formula, space group, case, theory, remark, substitutional energy [eV]
MgZn2-type TiZn2, -, "nickel replacing zinc (Ni_Zn) (12-fold site), 1 out of 24", DFT (r2SCAN), -, -0.1
In2Si2O7 (indium disilicate), #12, "rhodium replacing silicon (Rh_Si), 1 out of 6", DFT (PBEsol), -, 8.4
AgCuHgGeS4, #82, "arsenic replacing sulfur (As_S), 1 out of 16", vdW-DF2, doubtful: it includes the strain energy of another functional's geometry, 1.1
Pd2AgSn4, #166, "arsenic replacing tin (As_Sn) (10-fold site), 1 out of 16", MACE-MPA-0 (machine-learned potential), -, 0.3
Ca3Au9Sn2, #12, "scandium replacing calcium (Sc_Ca) (18-fold site), 1 out of 6", SG4, doubtful: it includes the strain energy of another functional's geometry, -0.1
NbVSb4, #8, "tungsten replacing niobium (W_Nb), 1 out of 6", TM, doubtful: it includes the strain energy of another functional's geometry, 1.5
Y2PdGa, #123, "germanium replacing gallium (Ge_Ga), 1 out of 8", DFT (PBEsol), -, -0.3
LiNi2Si, #225, "antimony replacing silicon (Sb_Si), 1 out of 8", hybrid DFT (HSE06), -, 0.8
ScPd2Cu, P4/mmm, "Cd substituting for Pd, 1 in 16", hybrid DFT (HSE06), -, 2.6
Sr3Mg2, #127, "potassium replacing strontium (K_Sr) (14-fold site), 1 out of 24", DFT (r2SCAN), -, 0.5
NbTi2Si3C6, #156, "scandium replacing titanium (Sc_Ti) (site 1 of 2), 1 out of 6", PET-OMat-S (machine-learned potential), -, 0.6
Hg3Zn5Te8, Cm, "Al substituting for Zn (site 3 of 4), 1 in 10", hybrid DFT (HSE06), -, 1.1